DFT results

CaMgP2Se6 in R3 / r²SCAN+rVV10 and r²SCAN / maximum TSM electromechanical coupling k²: 0.3 % / highest transverse thin-film piezoelectric coefficient e31,f: 0.10 C/m² / (e31,f²/ε)_max: 0.13 GPa
half-Heusler HoAuSn / r²SCAN / maximum TSM electromechanical coupling k²: 1.5 % / highest transverse thin-film piezoelectric coefficient e31,f: 0.40 C/m² / (e31,f²/ε)_max: 0.9 GPa
Ba2HfZrN4 in P4mm / r²SCAN / maximum TSM electromechanical coupling k²: 0.0 % / highest transverse thin-film piezoelectric coefficient e31,f: 0.01 C/m² / (e31,f²/ε)_max: 0 GPa
AgZnInTe3 in Cm, monoclinic / r²SCAN+rVV10 and r²SCAN / maximum TSM electromechanical coupling k²: 0.2 % / highest transverse thin-film piezoelectric coefficient e31,f: 0.07 C/m² / (e31,f²/ε)_max: 0 GPa
GeV4S8 in F-43m, cubic / r²SCAN+U and PBEsol+U / maximum TSM electromechanical coupling k²: 0.5 % / highest transverse thin-film piezoelectric coefficient e31,f: 0.22 C/m² / (e31,f²/ε)_max: 0.4 GPa
BeSnAsP in Cc / r²SCAN / maximum TSM electromechanical coupling k²: 0.1 % / highest transverse thin-film piezoelectric coefficient e31,f: 0.09 C/m² / (e31,f²/ε)_max: 0.1 GPa
MgBeTe2 in Pmn2_1, orthorhombic / r²SCAN+rVV10 and r²SCAN / maximum TSM electromechanical coupling k²: 0.2 % / highest transverse thin-film piezoelectric coefficient e31,f: 0.07 C/m² / (e31,f²/ε)_max: 0.06 GPa
trirutile LiNbWO6 / r²SCAN / maximum TSM electromechanical coupling k²: 3.1 % / highest transverse thin-film piezoelectric coefficient e31,f: 2.29 C/m² / (e31,f²/ε)_max: 3.3 GPa
V3MoO6 in R3, rhombohedral / PBEsol+U / maximum TSM electromechanical coupling k²: 2.2 % / highest transverse thin-film piezoelectric coefficient e31,f: 0.95 C/m² / (e31,f²/ε)_max: 6.0 GPa
Ba2AuP in R3m, rhombohedral / r²SCAN+rVV10 and r²SCAN / maximum TSM electromechanical coupling k²: 0.5 % / highest transverse thin-film piezoelectric coefficient e31,f: 0.14 C/m² / (e31,f²/ε)_max: 0.16 GPa
Se2S in C2, monoclinic / r²SCAN+rVV10 and r²SCAN / maximum TSM electromechanical coupling k²: 45.2 % / highest transverse thin-film piezoelectric coefficient e31,f: 0.64 C/m² / (e31,f²/ε)_max: 5.0 GPa
Ag4TiTe4 in I-42m, tetragonal / r²SCAN+rVV10 and r²SCAN / maximum TSM electromechanical coupling k²: 4.3 % / highest transverse thin-film piezoelectric coefficient e31,f: 0.28 C/m² / (e31,f²/ε)_max: 0.8 GPa
Ti(SO4)2 in R3 / r²SCAN / maximum TSM electromechanical coupling k²: 1.9 % / highest transverse thin-film piezoelectric coefficient e31,f: 0.48 C/m² / (e31,f²/ε)_max: 1.7 GPa
MgMn2SnO6 in R3 / r²SCAN+U and HSE06 / maximum TSM electromechanical coupling k²: 2.8 % / highest transverse thin-film piezoelectric coefficient e31,f: 0.79 C/m² / (e31,f²/ε)_max: 4.9 GPa
ZnInGaO4 in R3m, rhombohedral / r²SCAN / maximum TSM electromechanical coupling k²: 2.8 % / highest transverse thin-film piezoelectric coefficient e31,f: 0.59 C/m² / (e31,f²/ε)_max: 3.0 GPa
Sr3B6O11F2 in P2_1, monoclinic / r²SCAN / maximum TSM electromechanical coupling k²: 1.9 % / highest transverse thin-film piezoelectric coefficient e31,f: 0.29 C/m² / (e31,f²/ε)_max: 1.2 GPa
LaScMoO6 in P312 / r²SCAN / maximum TSM electromechanical coupling k²: 4.5 % / highest transverse thin-film piezoelectric coefficient e31,f: 1.89 C/m² / (e31,f²/ε)_max: 11.5 GPa
ZnMn2SnO6 in R3 / r²SCAN+U and HSE06 / maximum TSM electromechanical coupling k²: 2.3 % / highest transverse thin-film piezoelectric coefficient e31,f: 0.76 C/m² / (e31,f²/ε)_max: 4.2 GPa
Na2Ca3Ta2O9 in R32, rhombohedral / r²SCAN / maximum TSM electromechanical coupling k²: 2.0 % / highest transverse thin-film piezoelectric coefficient e31,f: 0.46 C/m² / (e31,f²/ε)_max: 2.0 GPa
Ag2ZnSnTe4 in I-4, tetragonal / r²SCAN+rVV10 and r²SCAN / maximum TSM electromechanical coupling k²: 0.4 % / highest transverse thin-film piezoelectric coefficient e31,f: 0.11 C/m² / (e31,f²/ε)_max: 0.1 GPa
In2TeO6 in P321, trigonal / r²SCAN / maximum TSM electromechanical coupling k²: 0.4 % / highest transverse thin-film piezoelectric coefficient e31,f: 0.30 C/m² / (e31,f²/ε)_max: 0.9 GPa
defect chalcopyrite CdGa2Se4 / r²SCAN+rVV10 and r²SCAN / maximum TSM electromechanical coupling k²: 1.3 % / highest transverse thin-film piezoelectric coefficient e31,f: 0.19 C/m² / (e31,f²/ε)_max: 0.43 GPa
NiGeTaO6 in P4_2nm, tetragonal / r²SCAN+U and HSE06 / maximum TSM electromechanical coupling k²: 1.3 % / highest transverse thin-film piezoelectric coefficient e31,f: 0.51 C/m² / (e31,f²/ε)_max: 1.6 GPa
KNiPO4 in Pna2_1, orthorhombic / r²SCAN+U and HSE06 / maximum TSM electromechanical coupling k²: 2.5 % / highest transverse thin-film piezoelectric coefficient e31,f: 0.29 C/m² / (e31,f²/ε)_max: 1.4 GPa
hexagonal HgO / r²SCAN+rVV10 and r²SCAN / maximum TSM electromechanical coupling k²: 0.0 % / highest transverse thin-film piezoelectric coefficient e31,f: 0.03 C/m² / (e31,f²/ε)_max: 0 GPa
Zn4SeS3 in R3m / r²SCAN / maximum TSM electromechanical coupling k²: 0.2 % / highest transverse thin-film piezoelectric coefficient e31,f: 0.09 C/m² / (e31,f²/ε)_max: 0.1 GPa
Ba5(BO3)3Cl in C2221 / r²SCAN / maximum TSM electromechanical coupling k²: 1.1 % / highest transverse thin-film piezoelectric coefficient e31,f: 0.29 C/m² / (e31,f²/ε)_max: 0.84 GPa
SrZrGe2O7 in C2, monoclinic / r²SCAN / maximum TSM electromechanical coupling k²: 8.5 % / highest transverse thin-film piezoelectric coefficient e31,f: 1.07 C/m² / (e31,f²/ε)_max: 7.8 GPa
MnRhSnO6 in P4_2nm, tetragonal / PBEsol+U / maximum TSM electromechanical coupling k²: 0.0 % / highest transverse thin-film piezoelectric coefficient e31,f: 0.09 C/m² / (e31,f²/ε)_max: 0.04 GPa
Hf2(PO4)2(SO4) in Cc / r²SCAN / maximum TSM electromechanical coupling k²: 0.2 % / highest transverse thin-film piezoelectric coefficient e31,f: 0.09 C/m² / (e31,f²/ε)_max: 0.13 GPa
Ga2TeSe2 in Cc, monoclinic / r²SCAN+rVV10 and r²SCAN / maximum TSM electromechanical coupling k²: 1.4 % / highest transverse thin-film piezoelectric coefficient e31,f: 0.24 C/m² / (e31,f²/ε)_max: 0.48 GPa
AgCoRhF6 in P312, trigonal / r²SCAN+U and HSE06 / maximum TSM electromechanical coupling k²: 0.6 % / highest transverse thin-film piezoelectric coefficient e31,f: 0.12 C/m² / (e31,f²/ε)_max: 0.32 GPa